Simulation summary

| Crystal | Case | Functional | Remark | Result |
|---|---|---|---|---|
| freestanding (111)-oriented HfO₂ thin film 5 cation layers thick, cut from the ferroelectric orthorhombic Pca2_1 phase | biaxially strained by +1.5%, positive and negative faces capped with OH⁻ and H⁺ respectively, 1 of each per 46 Å² cell, polar axis [001] | r2SCAN+rVV10 | not checked against measurements | average bond length of 2-fold coordinated O at the positive polar surface 2.04 Å; average Bader charge of O_2c on the P+ surface -1.31 e; average bond length of 3-fold coordinated O at the positive polar surface 2.15 Å; average Bader charge of O_3c on the P+ surface -1.33 e; average bond length of 4-fold coordinated O at the positive polar surface 2.19 Å; average Bader charge of O_4c on the P+ surface -1.33 e |
| substrate-free Hf₀.₅Zr₀.₅O₂ film 5 cation layers thick, cut parallel to the (100) plane of the antipolar Pbca crystal | indices in the a, b, c = 10.0, 5.2, 5.1 Å setting, Hf/Zr alternating plane by plane, adsorbate-free | r2SCAN+rVV10 | not checked against measurements | mean cation–O bond length for 2-coordinate O on the lower-vacuum-level side 1.98 Å; average Bader charge Q_B of oxygen with 2 neighbouring cations at the face where the vacuum level is lower -1.23 e; mean cation–O bond length for 4-coordinate O on the lower-vacuum-level side 2.22 Å; average Bader charge Q_B of oxygen with 4 neighbouring cations at the face where the vacuum level is lower -1.37 e |
| freestanding (011)-oriented ZrO₂ thin film 3 cation layers thick, cut from the ferroelectric orthorhombic Pca2_1 phase | polar along c, both faces bare and identified by their as-cleaved polarity | r2SCAN+rVV10 | not checked against measurements; the film left that phase as it relaxed, and what it became depends on the search | mean M–(μ_2-O) bond distance on the face with negative bound charge 1.98 Å; Bader charge averaged over O atoms bound to 2 cations on the face with negative polarization charge -1.22 e; mean M–(μ_3-O) bond distance on the face with negative bound charge 2.12 Å; Bader charge averaged over O atoms bound to 3 cations on the face with negative polarization charge -1.35 e |